{"formula": "an O vacancy in amorphous InGaZnO4 of low density (4.75 g/cm³)", "case": "168-atom sample no. 2", "xc": "HSE06 (relaxed in HSE06) + transition-state theory with r²SCAN prefactors", "remark": "a learned potential made the glass; not checked against measurements; the highest saddle's energy is only estimated", "E_a from an Arrhenius fit of the defect diffusivity over 100–400 °C, charge state +2 [eV]": 1.75, "Arrhenius pre-exponential of the diffusivity as log10(D_0 in cm²/s), q = +2, T = 100–400 °C": -0.8}